Calculated properties

Within LAK on r2SCAN geometries, an O atom (bonded to 2 Ga and 1 Zn; 2.97 Å from the defect) at an O vacancy (charge 0; the missing O was bonded to 3 Ga; nearest metals Ga at 1.4 Å, Ga at 1.7 Å, Ga at 2.1 Å, Ga at 3.5 Å and Ga at 3.5 Å) in amorphous mixed oxide of indium, gallium and zinc in the atomic proportions 1:3:2 (remark: such values missed their lab check; a learned potential made the glass) is found to have a ¹⁷O QCC (C_Q) of 4.95 MHz.